a-Al<sub>2</sub>O<sub>3</sub> (7.2 F/nm²) | r2SCAN ΔSCF on r2SCAN+rVV10 geometries (remark: its lab check passed, but had no case like this; one small patch, and a learned potential made the glass; the surface is metastable, as it has a lower form) | core-level O 1s binding energy (interior line, about 5 Å deep, from the vacuum level, calibrated to one measured line) 537.72 eV
α-cristobalite SiO2(101) with 4.9 single silanols per nm², O atom (in C6H19GaHfN3O2; bonded to Ga and Hf) of the adsorbed product of the step Ga-O-H* + Hf(NMe2)4 → Ga-O-Hf(NMe2)3* + HNMe2 (earlier: GaMe3 binds at O-H and loses Me as CH4, then H2O replaces the grafted group's Me with OH, releasing CH4 (twice)), coverage 0.61 per nm² | r2SCAN ΔSCF on r2SCAN+rVV10 geometries (remark: its lab check passed, but had no case like this; the product may have lower forms) | core-level O 1s binding energy (from the vacuum level of the adsorbate-free surface, calibrated to one measured line) 536.05 eV | core-level O 1s binding-energy shift (relative to the substrate's own line) -1.92 eV | initial-state part of the O 1s shift (relative to the substrate's own line) -0.88 eV | final-state (screening) part of the O 1s shift (relative to the substrate's own line) -1.04 eV
(001)-oriented monoclinic HfO<sub>2</sub> after surface hydroxylation (7.6 × 10¹⁴ OH/cm² in bridging sites), surface O atom (bonded to 2 Hf, and to Hf of the adsorbate; 0.7 Å below the adsorbate-free surface's top heavy atom) beside the adsorbed product of the step O-Hf(NEtMe)3* + H2O → O-Hf(NEtMe)2(OH)* + HNEtMe (earlier: Hf(NEtMe)4 binds at O-H and loses NEtMe as HNEtMe), surface coverage 0.95 nm⁻² | PBEsol ΔSCF on r2SCAN+rVV10 geometries (remark: its lab check passed, but had no case like this; the product may have lower forms) | core-level O 1s binding energy (from the vacuum level of the adsorbate-free surface, calibrated to one measured line) 534.89 eV | core-level O 1s binding-energy shift (relative to the substrate's own line) -0.51 eV